First-principles data

crystal & symmetry & system & functional & n-type Seebeck coefficient S (10¹⁹ cm⁻³, 300 K, CRTA) [uV/K] & electron inertial (conductivity) effective mass at 300 K for n = 10¹⁹ cm⁻³ [m₀] & complexity factor at 300 K under 10¹⁹ cm⁻³ electron doping & maximum n-type power factor at 300 K (τ = 10 fs) [μW/(cm K²)] & peak thermoelectric power factor (PF) for electrons along the most favorable axis at 300 K with a constant relaxation time of 10 fs [μW/(cm K²)] & ratio of the maximum n-type power factor along the best axis to the worst-axis power factor at the same carrier concentration and 300 K \\
\hline
lead monosulfide & Cmcm, orthorhombic & temperature: 300, bands: hse06, doping: 19 & Boltzmann transport at a constant relaxation time (r²SCAN's bands fitted to HSE06's, with spin-orbit coupling) & -248 & 0.24 & 4.5 & 18.6 & 62.0 & 10.8 \\
Ba₃Ge₄As₆ & C2/m, monoclinic & temperature: 300, bands: hse06, doping: 19 & Boltzmann transport at a constant relaxation time (r²SCAN's bands fitted to HSE06's, with spin-orbit coupling) & -348 & 0.56 & 4.3 & 21.9 & 29.8 & 1.9 \\